Relaxed structures from a DFT study of these cases:
- an As dangling bond (backed by two Ga and one In) with added Cl near the interface of Al2O3 on In0.5Ga0.5As(110)
- an As dangling bond (backed by two Ga and one In) near the interface of Al2O3 on In0.5Ga0.5As(110)

They can include metastable forms and reference structures, such as a clean host or a free molecule. Learned potentials proposed many of the starting structures, and made any amorphous part.

A periodic cell (Al60As54ClGa30H3In24O90, charge -1, net moment 1 μB), relaxed in r2SCAN:
262
Lattice="11.849 0 0 0 12.4576 0 0.4713 -0.3127 30.4117" pbc="T T T"
As 1.687 4.141 0.119
As 1.652 8.238 0.161
As 7.368 8.259 0.173
As 1.675 -0.003 0.275
As 7.82 4.135 0.436
Ga 3.124 6.203 0.471
Ga 9.082 1.893 0.634
Ga 8.902 6.448 0.648
Ga 8.947 10.024 0.717
Ga 2.821 2.118 0.814
Ga 2.773 10.306 0.756
As 7.74 12.276 0.792
H 8.55 12.288 2.072
In 0.258 4.133 2.329
In 0.301 8.226 2.412
In 6.14 4.175 2.503
As 10.465 6.202 2.532
In 6.079 8.221 2.462
In 0.211 12.365 2.462
As 10.518 2.034 2.603
As 4.484 2.126 2.607
As 4.458 6.174 2.571
As 4.427 10.268 2.572
As 10.477 10.252 2.616
In 5.868 12.405 2.691
Ga 9.042 2.028 4.628
As 1.721 4.128 4.556
As 7.703 4.116 4.607
Ga 3.153 6.166 4.646
Ga 9.075 6.196 4.615
As 1.767 8.229 4.597
As 7.671 8.252 4.567
Ga 9.033 10.325 4.639
As 1.759 12.407 4.601
As 7.639 -0.046 4.654
Ga 3.092 2.065 4.675
Ga 3.1 10.316 4.661
In 0.162 -0.038 6.68
As 4.476 2.043 6.733
As 10.402 2.027 6.699
In 0.15 4.108 6.657
In 6.1 4.107 6.696
As 4.494 6.174 6.709
As 10.405 6.185 6.7
In 6.096 8.248 6.674
In 0.149 8.261 6.66
As 4.5 10.332 6.689
As 10.404 10.345 6.689
In 6.08 -0.032 6.763
As 1.74 8.27 8.742
Ga 3.118 10.339 8.74
As 1.752 -0.038 8.763
As 7.684 -0.031 8.823
Ga 3.106 2.049 8.811
Ga 9.056 2.038 8.792
As 1.733 4.116 8.757
As 7.69 4.108 8.78
Ga 3.104 6.191 8.753
Ga 9.053 6.188 8.789
As 7.692 8.264 8.757
Ga 9.048 10.349 8.763
As 4.488 6.184 10.789
In 6.089 8.253 10.839
In 12.009 8.279 10.846
As 4.514 10.343 10.764
As 10.397 10.353 10.822
In 6.074 -0.013 10.906
In 12.014 -0.031 10.858
As 4.466 2.045 10.89
As 10.405 2.044 10.871
In 0.169 4.107 10.874
In 6.084 4.109 10.862
As 10.419 6.188 10.865
Ga 3.14 6.197 12.849
Ga 3.193 10.346 12.835
Ga 8.96 10.372 12.843
As 1.787 -0.064 12.92
As 1.795 4.113 12.935
Ga 9.046 6.195 12.948
As 1.79 8.284 12.89
As 7.658 8.251 12.932
As 7.632 0.008 13
Ga 3.146 2.026 13.016
Ga 9.019 2.054 12.951
As 7.65 4.134 12.961
As 4.626 10.42 14.826
In 11.88 -0.084 14.877
As 4.421 6.196 14.938
As 10.3 10.312 14.859
As 10.472 2.081 14.965
In 12.069 4.126 15.03
As 10.478 6.211 14.985
In 6.048 8.24 15.028
In 12.002 8.359 14.953
As 4.484 2.032 15.145
In 6.041 4.123 15.082
In 6.265 0.03 15.299
Ga 2.683 6.45 16.683
Ga 3.105 10.368 16.716
As 1.657 -0.066 16.907
As 7.956 3.878 16.856
Ga 8.918 10.291 16.917
Ga 2.836 2.06 17.037
Ga 9.037 6.036 17.002
As 1.491 8.519 17.135
As 7.594 8.088 17.16
Ga 9.62 1.83 17.324
As 1.539 4.289 17.289
As 7.829 0.013 17.43
H 4.099 10.537 17.93
O 3.659 6.579 18.317
O 10.321 10.007 18.279
O 10.918 2.853 18.427
O 10.011 5.574 18.842
O 3.391 1.452 18.912
O 10.465 0.518 19.016
Al 11.398 4.482 19.102
O 5.079 3.994 19.174
Al 10.946 11.366 19.213
Al 2.096 0.135 19.289
Al 3.899 5.233 19.414
Al 3.836 7.802 19.578
Al 7.032 8.413 19.624
O 5.128 8.99 19.565
Al 9.728 9.098 19.704
O 8.029 9.859 19.668
O 0.76 11.179 19.714
Cl 8.366 2.995 19.898
O 8.764 7.653 19.869
Al 11.172 1.855 19.954
Al 4.021 2.656 20.053
O 6.219 11.52 20.071
O 2.814 4.073 20.228
Al 8.947 5.995 20.216
O 3.169 11.238 20.226
O 1.084 1.333 20.276
O 2.272 8.348 20.336
Al 4.817 10.56 20.348
Al 6.38 3.915 20.429
O 0.741 5.703 20.368
O 7.235 5.535 20.482
Al 1.842 10.086 20.512
O 4.468 6.483 20.565
O 11.279 8.541 20.648
O 5.734 2.234 20.66
Al 6.228 0.607 20.819
O 11.107 3.628 20.758
O 10.043 10.74 20.759
Al 8.045 11.15 20.785
Al 0.773 7.381 20.885
O 7.941 0.426 21.218
O 6.671 7.959 21.39
Al 1.655 4.58 21.474
Al 5.93 6.307 21.581
O 10.621 1.211 21.677
O 3.454 2.093 21.711
Al 1.785 1.74 21.823
O 9.805 5.9 21.841
O 5.511 4.487 21.94
Al 11.15 9.937 21.966
O 5.123 0.3 22.103
O 1.16 9.949 22.143
O 4.931 10.122 22.128
Al 8.942 1.454 22.18
Al 10.229 4.178 22.224
O 7.734 10.43 22.414
O 1.135 3.182 22.555
Al 6.423 9.22 22.568
O 8.785 3.156 22.74
O 2.617 5.409 22.71
O 0.545 7.053 22.694
Al 4.79 1.932 22.942
O 1.34 0.468 22.993
Al 10.598 7.12 22.981
Al 11.375 0.419 23.069
O 5.183 6.589 23.166
O 10.398 8.854 23.169
Al 4.345 4.999 23.317
O 10.993 11.221 23.295
Al 4.715 11.533 23.284
O 8.932 0.447 23.696
O 11.141 4.4 23.714
Al 1.928 9.633 23.704
O 2.861 8.155 23.831
O 6.435 1.944 23.854
Al 1.948 6.583 23.898
Al 7.943 11.387 23.932
O 4.256 3.384 24.023
Al 7.564 3.301 24.132
O 3.166 10.864 24.145
O 4.067 0.728 24.211
O 6.107 8.717 24.205
O 6.238 11.666 24.204
Al 0.452 2.988 24.302
O 11.149 1.568 24.384
Al 4.502 7.622 24.405
Al 2.31 0.547 24.494
O 10.091 6.697 24.615
Al 10.683 10.015 24.591
O 6.845 4.721 24.712
O 3.59 6.002 24.913
O 0.664 9.656 24.907
O 2.031 2.216 24.988
O 8.835 10.268 24.957
Al 5.994 0.687 25.233
Al 9.476 1.293 25.22
Al 11.211 5.325 25.256
O 8.771 2.921 25.396
O 0.887 6.38 25.382
Al 3.686 2.75 25.553
O 12.059 3.827 25.866
Al 6.519 8.489 25.916
O 2.008 -0.233 26.043
O 7.695 0.467 25.952
Al 3.28 10.995 25.98
O 7.492 6.991 26.09
Al 9.243 7.013 26.148
O 4.787 8.156 26.14
O 5.036 1.806 26.345
Al 6.809 5.298 26.334
O 4.885 11.405 26.322
O 10.746 10.299 26.373
Al 3.764 5.588 26.642
O 2.988 3.959 26.728
O 10.175 5.636 26.76
O 2.485 9.681 26.84
Al 0.626 9.925 26.763
Al 8.952 10.085 26.778
O 10.052 1.393 26.886
O 7.109 9.796 26.94
O 5.342 5.445 27.144
Al 1.161 6.797 27.128
Al 8.945 3.037 27.181
Al 1.316 3.646 27.235
O 9.423 8.353 27.278
O 2.873 6.936 27.438
O 7.699 4.3 27.529
Al 3.708 8.54 27.533
O 12.123 8.251 27.576
Al 7.893 0.325 27.713
Al 5.723 10.707 27.701
Al 1.735 0.305 27.813
O 0.924 1.961 27.819
O 0.728 5.248 27.944
O 0.475 11.44 27.963
O 9.048 11.451 27.976
Al 4.952 1.198 28.076
O 3.375 0.559 28.214
Al 11.066 1.84 28.23
O 6.258 -0.145 28.295
O 8.004 1.967 28.291
O 10.377 3.487 28.324
Al 10.843 5.187 28.34
O 4.707 9.555 28.514
Al 10.639 8.233 28.607
Al 10.699 11.465 28.77
Al 6.92 3.298 28.885
O 5.4 2.537 29.069
O 10.501 6.584 29.346
O 10.688 0.693 29.498
O 10.57 9.794 29.477
H 4.685 5.903 29.756

A periodic cell (Al60As54ClGa30H3In24O90), relaxed in HSE06:
262
Lattice="11.849 0 0 0 12.4576 0 0.4713 -0.3127 30.4117" pbc="T T T"
As 1.673 4.165 0.118
As 1.634 8.259 0.167
As 7.353 8.26 0.168
As 1.656 0.023 0.285
As 7.809 4.129 0.418
Ga 3.111 6.23 0.466
Ga 9.069 1.893 0.62
Ga 8.892 6.447 0.632
Ga 8.947 10.012 0.707
Ga 2.802 2.142 0.829
Ga 2.743 10.328 0.786
As 7.748 12.272 0.809
H 8.575 12.283 2.082
In 0.242 4.16 2.319
In 0.285 8.246 2.411
In 6.124 4.197 2.476
As 10.452 6.223 2.524
In 6.067 8.243 2.453
In 0.189 12.391 2.462
As 4.477 2.15 2.61
As 10.509 2.059 2.584
As 4.452 6.199 2.561
As 4.42 10.292 2.581
As 10.47 10.272 2.611
In 5.854 -0.028 2.668
As 1.704 4.163 4.543
As 1.738 -0.018 4.6
As 7.618 -0.009 4.632
Ga 9.021 2.064 4.592
As 7.682 4.152 4.577
Ga 3.137 6.201 4.631
Ga 9.054 6.233 4.597
As 1.749 8.263 4.591
As 7.651 8.289 4.56
Ga 9.012 10.363 4.622
Ga 3.074 2.096 4.67
Ga 3.083 10.351 4.662
In 0.127 4.16 6.632
In 0.123 8.309 6.638
In 0.14 0.005 6.672
In 6.065 0.012 6.737
As 4.465 2.086 6.727
As 10.392 2.074 6.655
In 6.076 4.153 6.65
As 4.484 6.223 6.693
As 10.384 6.234 6.686
In 6.079 8.297 6.66
As 4.489 10.378 6.69
As 10.387 10.392 6.677
Ga 9.03 2.094 8.721
As 1.719 4.176 8.725
As 7.662 4.163 8.732
Ga 3.075 6.26 8.721
As 1.715 8.336 8.717
Ga 3.098 10.402 8.73
Ga 9.034 10.401 8.748
As 1.725 0.016 8.764
As 7.665 0.021 8.799
Ga 3.082 2.1 8.794
Ga 9.023 6.251 8.765
As 7.656 8.329 8.759
As 10.425 2.107 10.768
In 6.004 4.187 10.757
In 12.015 4.182 10.831
As 4.456 6.276 10.764
As 10.423 6.259 10.828
In 0.169 8.339 10.83
In 6.047 8.349 10.835
As 4.454 10.439 10.79
As 10.4 10.409 10.81
In 12.011 0.023 10.867
In 6.048 0.051 10.864
As 4.43 2.096 10.89
Ga 8.953 2.183 12.729
As 7.623 4.258 12.802
Ga 8.948 10.45 12.81
As 7.628 0.099 12.943
As 1.802 4.166 12.894
Ga 3.176 6.236 12.863
Ga 9.058 6.303 12.896
As 1.811 8.341 12.876
As 7.636 8.335 12.917
Ga 3.13 10.447 12.876
As 1.631 0.057 13.049
Ga 3.122 2.063 13.028
As 4.639 10.443 14.828
As 10.192 2.501 14.865
As 10.523 6.397 14.922
In 12.068 8.523 14.931
As 10.276 10.404 14.854
In 11.643 0.147 15.049
In 6.149 4.034 14.95
In 0.24 4.319 14.96
As 4.496 6.151 14.955
In 6.056 8.24 15.026
In 6.287 0.044 15.236
As 4.494 2.036 15.166
As 8.467 3.506 16.432
Ga 2.717 6.448 16.67
Ga 3.101 10.414 16.702
As 1.619 -0.006 16.897
Ga 9.177 5.89 16.935
Ga 8.934 10.135 16.913
Ga 2.821 2.103 17.057
As 1.537 8.539 17.12
As 7.607 7.92 17.159
As 1.503 4.309 17.256
As 7.833 -0.143 17.381
Ga 9.62 1.608 17.688
H 4.059 10.688 17.936
O 3.64 6.549 18.329
O 10.327 9.959 18.293
O 11.018 2.755 18.5
O 10.006 5.489 18.821
O 3.375 1.452 18.908
O 10.455 0.478 19.112
Al 11.415 4.43 19.134
O 5.073 3.978 19.164
Al 10.948 11.304 19.243
Al 2.108 0.113 19.294
Al 3.896 5.211 19.428
O 5.123 8.973 19.536
Al 3.837 7.779 19.577
Al 7.041 8.361 19.621
Al 9.733 9.051 19.723
O 8.033 9.81 19.669
O 0.77 11.146 19.7
Cl 8.344 2.994 19.775
O 8.779 7.602 19.858
Al 11.231 1.824 20.058
Al 4.029 2.634 20.058
O 6.233 11.5 20.073
O 2.809 4.044 20.224
Al 8.954 5.944 20.209
O 3.17 11.21 20.224
O 1.113 1.277 20.332
O 2.267 8.311 20.327
Al 4.824 10.537 20.337
Al 6.372 3.885 20.416
O 0.731 5.653 20.369
O 7.243 5.493 20.489
Al 1.847 10.052 20.509
O 5.749 2.198 20.61
O 4.476 6.464 20.559
O 11.287 8.496 20.653
Al 6.243 0.585 20.833
O 11.091 3.588 20.793
O 10.052 10.683 20.766
Al 8.029 11.11 20.784
Al 0.779 7.337 20.89
O 7.966 0.4 21.202
O 6.666 7.925 21.377
Al 1.66 4.543 21.485
Al 5.932 6.269 21.58
O 10.638 1.169 21.716
O 3.482 2.082 21.724
O 9.807 5.858 21.838
Al 1.823 1.707 21.867
O 5.497 4.451 21.92
Al 11.167 9.889 21.977
O 5.131 0.279 22.105
O 1.173 9.914 22.141
O 4.937 10.098 22.111
Al 8.957 1.39 22.214
Al 10.212 4.141 22.249
O 7.732 10.396 22.41
O 1.142 3.148 22.565
Al 6.42 9.188 22.558
O 8.765 3.101 22.71
O 2.623 5.375 22.707
O 0.551 7 22.688
O 1.359 0.437 23.025
Al 4.796 1.894 22.977
Al 10.608 7.077 22.984
Al 11.4 0.375 23.103
O 5.188 6.544 23.162
O 10.417 8.81 23.175
Al 4.346 4.962 23.313
O 11.008 11.178 23.292
Al 4.718 11.5 23.277
O 8.94 0.392 23.709
O 11.132 4.351 23.727
Al 1.941 9.603 23.712
O 2.864 8.119 23.82
O 6.432 1.892 23.865
Al 1.957 6.548 23.901
Al 7.943 11.34 23.941
O 4.267 3.355 24.035
Al 7.558 3.245 24.136
O 4.07 0.682 24.21
O 6.106 8.675 24.19
O 3.187 10.821 24.153
O 6.24 11.62 24.192
Al 0.451 2.95 24.316
O 11.152 1.525 24.403
Al 4.504 7.585 24.394
Al 2.321 0.528 24.524
O 10.097 6.654 24.609
Al 10.697 9.978 24.594
O 6.862 4.68 24.694
O 3.587 5.972 24.904
O 0.674 9.631 24.908
O 8.851 10.224 24.948
O 2.044 2.196 24.995
Al 9.466 1.246 25.233
Al 5.968 0.611 25.261
Al 11.219 5.292 25.261
O 8.772 2.874 25.387
O 0.89 6.349 25.377
Al 3.693 2.741 25.572
O 7.693 0.419 25.949
O 12.07 3.799 25.87
Al 6.524 8.449 25.901
Al 3.3 10.979 25.987
O 2.023 -0.26 26.057
O 7.499 6.954 26.073
Al 9.247 6.979 26.139
O 4.792 8.119 26.122
O 5.023 1.771 26.347
Al 6.814 5.26 26.313
O 4.91 11.419 26.305
O 10.756 10.273 26.369
Al 3.765 5.571 26.636
O 2.988 3.943 26.735
O 10.177 5.605 26.752
O 2.498 9.662 26.83
Al 0.637 9.905 26.763
Al 8.961 10.052 26.769
O 10.046 1.361 26.889
O 7.116 9.763 26.913
O 5.346 5.411 27.114
Al 1.162 6.774 27.121
Al 8.946 3.003 27.175
Al 1.318 3.625 27.248
O 9.429 8.322 27.261
O 2.875 6.917 27.428
O 7.697 4.261 27.509
Al 3.716 8.516 27.512
O 12.13 8.229 27.568
Al 7.904 0.296 27.709
Al 5.742 10.684 27.679
Al 1.743 0.274 27.839
O 0.929 1.935 27.825
O 0.725 5.231 27.939
O 0.481 11.412 27.963
O 9.05 11.417 27.965
Al 4.955 1.159 28.078
O 3.387 0.504 28.226
Al 11.069 1.813 28.225
O 6.271 -0.177 28.291
O 8.006 1.938 28.285
O 10.379 3.461 28.313
Al 10.841 5.163 28.332
O 4.722 9.536 28.471
Al 10.643 8.211 28.594
Al 10.699 11.44 28.759
Al 6.918 3.268 28.867
O 5.404 2.503 29.058
O 10.493 6.563 29.331
O 10.681 0.667 29.487
O 10.564 9.77 29.465
H 4.67 5.933 29.742

A periodic cell (Al60As54ClGa30H3In24O90, charge -1, net moment 1 μB), relaxed in HSE06:
262
Lattice="11.849 0 0 0 12.4576 0 0.4713 -0.3127 30.4117" pbc="T T T"
As 1.686 4.135 0.136
As 1.661 8.222 0.175
As 7.376 8.247 0.178
As 1.675 12.444 0.28
As 7.821 4.115 0.427
Ga 3.136 6.189 0.482
Ga 9.091 1.885 0.624
Ga 8.912 6.433 0.641
Ga 8.966 10.008 0.71
Ga 2.815 2.107 0.834
Ga 2.771 10.296 0.781
As 7.769 12.262 0.817
H 8.593 12.272 2.091
In 0.266 4.124 2.341
In 0.31 8.211 2.419
In 6.151 4.16 2.502
As 10.474 6.19 2.531
In 6.094 8.21 2.467
In 0.217 12.359 2.465
As 10.528 2.025 2.597
As 4.499 2.113 2.612
As 4.479 6.162 2.578
As 10.495 10.241 2.613
As 4.445 10.257 2.581
In 5.88 12.395 2.688
Ga 9.051 2.017 4.623
As 1.728 4.117 4.562
As 7.708 4.105 4.605
Ga 3.163 6.155 4.649
Ga 9.083 6.186 4.614
As 1.774 8.218 4.601
As 7.678 8.243 4.572
Ga 9.043 10.316 4.635
As 1.764 12.397 4.602
Ga 3.102 2.053 4.679
Ga 3.109 10.306 4.666
As 7.645 12.401 4.65
In 0.171 -0.047 6.68
As 4.491 2.034 6.735
As 10.416 2.018 6.694
In 0.158 4.099 6.659
In 6.108 4.097 6.693
As 4.509 6.165 6.711
As 10.418 6.176 6.698
In 6.104 8.24 6.676
In 0.157 8.252 6.659
As 4.513 10.323 6.693
As 10.418 10.337 6.687
In 6.09 -0.042 6.76
As 1.744 8.262 8.74
Ga 3.125 10.332 8.741
As 1.755 -0.046 8.763
As 7.688 -0.039 8.82
Ga 3.114 2.041 8.811
Ga 9.064 2.03 8.787
As 1.737 4.108 8.758
As 7.694 4.1 8.775
Ga 3.112 6.183 8.753
Ga 9.061 6.18 8.786
As 7.696 8.256 8.757
Ga 9.055 10.342 8.761
As 4.501 6.179 10.788
In 6.096 8.248 10.837
In 12.015 8.272 10.841
As 4.525 10.338 10.765
As 10.409 10.347 10.82
In 0.172 -0.038 10.857
In 6.081 -0.019 10.9
As 4.477 2.039 10.89
As 10.418 2.037 10.865
In 0.175 4.101 10.872
In 6.091 4.103 10.854
As 10.43 6.181 10.862
Ga 3.145 6.194 12.846
Ga 3.199 10.344 12.836
Ga 8.967 10.368 12.841
As 1.786 -0.068 12.921
Ga 9.024 2.049 12.941
As 1.797 4.11 12.932
Ga 9.051 6.19 12.942
As 7.66 8.246 12.93
As 1.792 8.281 12.883
As 7.634 0.003 12.994
Ga 3.15 2.02 13.014
As 7.652 4.128 12.951
As 4.642 10.417 14.823
In 11.886 -0.088 14.881
As 10.484 2.078 14.95
As 4.428 6.193 14.936
In 12.008 8.353 14.942
As 10.312 10.308 14.858
In 12.072 4.126 15.022
As 10.483 6.209 14.98
In 6.054 8.236 15.024
As 4.489 2.027 15.142
In 6.035 4.118 15.059
In 6.272 0.03 15.289
Ga 2.684 6.442 16.682
Ga 3.115 10.354 16.71
As 7.951 3.889 16.832
As 1.676 -0.072 16.896
Ga 8.928 10.295 16.916
Ga 2.84 2.061 17.039
Ga 9.037 6.051 16.998
As 1.492 8.513 17.122
As 7.595 8.099 17.159
Ga 9.598 1.848 17.289
As 1.528 4.282 17.286
As 7.834 0.02 17.42
H 4.1 10.515 17.937
O 3.66 6.574 18.315
O 10.316 10.003 18.285
O 10.891 2.843 18.413
O 9.995 5.572 18.834
O 3.383 1.457 18.912
O 10.46 0.505 19.019
Al 11.371 4.468 19.087
O 5.075 3.987 19.179
Al 10.942 11.36 19.22
Al 2.087 0.134 19.284
Al 3.905 5.235 19.415
Al 3.83 7.805 19.567
Al 7.025 8.418 19.624
O 5.121 8.993 19.567
Al 9.718 9.102 19.709
O 8.021 9.862 19.671
O 0.757 11.175 19.708
Al 11.155 1.847 19.939
Cl 8.335 2.992 19.88
O 8.756 7.657 19.861
Al 4.009 2.66 20.055
O 6.211 11.528 20.069
O 2.813 4.082 20.222
Al 8.94 6 20.212
O 3.161 11.232 20.218
O 1.07 1.332 20.262
O 2.263 8.345 20.323
Al 4.81 10.564 20.349
Al 6.371 3.921 20.436
O 0.733 5.705 20.37
O 7.231 5.538 20.485
Al 1.836 10.082 20.501
O 4.468 6.491 20.554
O 5.717 2.244 20.695
O 11.082 3.623 20.738
O 11.269 8.536 20.651
Al 6.219 0.613 20.82
O 10.038 10.73 20.761
Al 8.03 11.154 20.785
Al 0.767 7.381 20.881
O 7.931 0.428 21.215
O 6.666 7.965 21.388
Al 1.652 4.589 21.463
Al 5.924 6.314 21.575
O 10.611 1.218 21.668
O 3.432 2.092 21.702
Al 1.763 1.746 21.809
O 9.802 5.903 21.832
O 5.502 4.504 21.933
Al 11.149 9.93 21.963
O 5.105 0.299 22.093
O 1.157 9.943 22.133
O 4.926 10.129 22.128
Al 8.935 1.461 22.168
Al 10.222 4.18 22.209
O 7.723 10.437 22.414
O 1.12 3.192 22.533
Al 6.415 9.226 22.565
O 8.776 3.161 22.725
O 2.61 5.413 22.702
O 0.543 7.054 22.689
Al 4.781 1.936 22.917
O 1.323 0.479 22.982
Al 10.599 7.121 22.973
Al 11.359 0.422 23.059
O 5.172 6.594 23.156
O 10.401 8.853 23.172
Al 4.335 5.005 23.303
O 10.994 11.221 23.285
Al 4.707 11.54 23.281
O 8.931 0.452 23.682
O 11.132 4.4 23.697
Al 1.92 9.637 23.697
O 6.426 1.95 23.834
O 2.852 8.16 23.829
Al 1.944 6.586 23.89
Al 7.937 11.398 23.928
O 4.251 3.387 24.001
Al 7.558 3.304 24.12
O 3.15 10.877 24.131
O 4.057 0.737 24.195
O 6.101 8.713 24.198
O 6.231 11.679 24.194
Al 0.442 2.989 24.278
O 11.137 1.573 24.368
Al 4.493 7.623 24.394
Al 2.302 0.549 24.475
O 10.086 6.691 24.601
Al 10.683 10.022 24.585
O 6.841 4.716 24.706
O 3.581 6.004 24.898
O 0.661 9.668 24.901
O 8.841 10.286 24.948
O 2.022 2.219 24.966
Al 5.993 0.706 25.207
Al 9.468 1.302 25.202
Al 11.208 5.325 25.237
O 8.762 2.923 25.384
O 0.882 6.378 25.369
Al 3.68 2.745 25.525
O 12.055 3.828 25.84
O 7.69 0.476 25.928
Al 6.512 8.472 25.905
O 2.001 -0.225 26.026
Al 3.264 11 25.967
O 7.489 6.979 26.08
Al 9.238 7.003 26.131
O 4.782 8.142 26.124
O 5.023 1.799 26.324
Al 6.8 5.287 26.327
O 4.871 11.385 26.302
O 10.743 10.286 26.369
Al 3.757 5.588 26.624
O 2.984 3.955 26.702
O 10.174 5.63 26.739
O 2.477 9.681 26.826
Al 0.622 9.92 26.755
Al 8.948 10.076 26.763
O 10.044 1.394 26.865
O 7.107 9.783 26.919
O 5.332 5.442 27.127
Al 1.156 6.789 27.114
Al 8.935 3.028 27.168
Al 1.312 3.641 27.202
O 9.417 8.343 27.258
O 2.866 6.935 27.421
O 7.685 4.283 27.521
Al 3.703 8.539 27.509
O 12.121 8.243 27.565
Al 7.885 0.318 27.686
Al 5.716 10.693 27.673
Al 1.729 0.306 27.794
O 0.917 1.963 27.802
O 0.727 5.237 27.923
O 0.472 11.441 27.946
O 9.039 11.447 27.953
Al 4.942 1.18 28.051
O 3.366 0.543 28.203
Al 11.058 1.838 28.208
O 6.253 -0.159 28.263
O 8.005 1.953 28.278
O 10.369 3.484 28.304
Al 10.842 5.18 28.315
O 4.71 9.54 28.488
Al 10.632 8.225 28.585
Al 10.691 11.46 28.742
Al 6.917 3.275 28.874
O 5.402 2.512 29.045
O 10.498 6.575 29.322
O 10.681 0.689 29.472
O 10.561 9.789 29.452
H 4.697 5.885 29.761
